Computed values

trigonal Mn3Ti2NbP6 (P-31m, #162) by PBE => ΔHf -0.81 eV per atom
rutile GeO2 by PBE => ΔHf -1.56 eV per atom [measured: formation enthalpy -2.0045 eV/atom (crII, 298.15 K)]
LaYNb2O8 (C2) by PBEsol => ΔHf -3.22 eV per atom
Ta2Rh2TeS7, sheet by PET-MAD-S 1.6 (machine-learned potential) => ΔHf -0.93 eV per atom
rhombohedral BiSbSe3 (R3m, #160), ultrathin sheet, 1L nanosheet by PBEsol+D3 => ΔHf -0.25 eV per atom
GaBNSb (R3m) by SevenNet-l3i5 (machine-learned potential) => ΔHf 0.02 eV per atom
monoclinic ordered Mg0.5Cd0.25Zn0.25S (Pm, #6) by MACE-MPA-0 (machine-learned potential) => ΔHf -1.07 eV per atom
orthorhombic ZnSe2O5 (Pbcn, #60) by revPBE+D3(BJ) (remark: doubtful: it includes the strain energy of another functional's geometry) => ΔHf -0.59 eV per atom [measured: formation enthalpy -888.3 kJ/mol, or -1.151 eV/atom (298 K, approximate, derived from dissolution enthalpy, acid solution calorimetry)]
rhombohedral Cu3TaSe3S (R3m, #160) by rSCAN (remark: doubtful: it includes the strain energy of another functional's geometry) => ΔHf -0.64 eV per atom
rhombohedral ordered CdSi0.5Ge0.5O3 (R-3, #148) by PBEsol => ΔHf -1.73 eV per atom
monoclinic Nb2FeNiS2 (Pm, #6) by PET-OMat-S (machine-learned potential) (remark: doubtful: it relaxed to a cell whose proportions differ from the given one's by over 8%) => ΔHf -0.39 eV per atom
tetragonal TaPO5 (P4/nmm, #129) by PBEsol => ΔHf -2.66 eV per atom
Sn3PbS4 (Pm-3m) by WC (remark: doubtful: it includes the strain energy of another functional's geometry) => ΔHf -0.46 eV per atom
TaSiC2 (R3m) by PBE => ΔHf 0.06 eV per atom
monoclinic NbWS3Se (Cm, #8) by SevenNet-l3i5 (machine-learned potential) (remark: doubtful: it includes the strain energy of another functional's geometry) => ΔHf -0.83 eV per atom
trigonal BaSr2Sn3O9 (P-3m1, #164) by MACE-MPA-0 (machine-learned potential) => ΔHf -2.34 eV per atom
monoclinic Cd6SeSTe4 (Cm, #8) by LDA (remark: doubtful: it includes the strain energy of another functional's geometry) => ΔHf -0.40 eV per atom
AlInGaPSb2 (C2221) by PBEsol => ΔHf -0.16 eV per atom
W2S5O (I4/mmm) by r2SCAN => ΔHf -0.37 eV per atom
CsK3Cl4 (R-3m) by PET-OMat-S (machine-learned potential) => ΔHf -2.10 eV per atom
alpha-quartz SiO2 (P3_121, #152) by MACE-MPA-0 (machine-learned potential) => ΔHf -2.97 eV per atom [measured: formation enthalpy -3.1471 eV/atom (alpha quartz)]
orthorhombic In2AlAs3 (Imm2, #44) by PET-MAD-S 1.6 (machine-learned potential) => ΔHf -0.45 eV per atom
trigonal ordered Hg0.5Zn0.5S (P3m1, #156) by PET-OMat-S (machine-learned potential) => ΔHf -0.43 eV per atom
rhombohedral GeSb2Se2Te2 (R3m, #160) by r²SCAN+rVV10 (remark: doubtful: it includes the strain energy of another functional's geometry) => ΔHf -0.15 eV per atom